DFT results

The (110) surface of PdAl (P213) (13.7 Å film) was studied in v2-sregTM, where its work function equals 4.63 eV.
tetragonal Zr3RuZn2 (P4/mmm) was studied in HSE06, where its volume equals 18.0 Å³ per atom.
orthorhombic ordered K0.5Na1.5O (Imma) was studied in HSE06, where its density equals 2.091 g/cm³, its mean distance to the nearest neighbour equals 2.337 Å, its lattice constant a equals 7.332 Å, its lattice constant b equals 7.399 Å, its lattice constant c equals 8.199 Å and its mean distance from K to its 3 nearest neighbours equals 2.573 Å.
In experiments on NbSi2 (P6222), a = 4.796 Å (hexagonal, X-ray diffraction) and the density is 5.7 g/cm³ (X-ray). Within r2SCAN, C40 niobium disilicide (P6222) is found to have a lattice constant a of 4.794 Å, a lattice constant c of 6.575 Å, a density of 5.676 g/cm³, a mean distance to the nearest neighbour of 2.574 Å and a shortest distance between two atoms of 2.556 Å.
Within HISS, monoclinic YSc3In2N6 (C2) is found to have a computed widest gap near the Fermi level of 3.190 eV and a computed gap between filled and empty levels of 3.190 eV.
The point defect v(Ti)^0 in orthorhombic TiMo3 (Cmmm) (supercell of 36 atoms, under molybdenum-rich conditions) was studied in HSE06 (remark: doubtful: it includes the strain energy of another functional's geometry), where its formation energy equals 3.04 eV.
The point defect As(P) (next to 2 Ga and 2 In) in orthorhombic ordered In0.375Ga0.625P0.25Sb0.75 (Pmm2) (1 out of 4) was studied in PET-OMAD-S (machine-learned potential), where its substitution energy equals -0.07 eV.
Within r2SCAN, the point defect N(O) (site 3 of 8) in triclinic ordered YTa0.5Nb0.5O4 (P1) (1 out of 24) is found to have a net spin moment of the cell of 1 μB and a largest spin moment on one atom of 0.650 μB.